We ran r²SCAN on HSE06 geometries on the (Ge(Al) + Li(Al)) complex in 2H-AlN (charge +1, spin 1, about C1 symmetry, nucleus: N with 3 Al at 1.89 to 1.90 Å and 1 Li at 2.30 Å, 3.45 Å from the atom with the most spin) (remark: the ground state is unsure) and found that its quadrupole coupling eQVzz/h of ¹⁴N is 4.89 MHz and its net spin on the atom (in its Voronoi cell) is 0.671 electrons.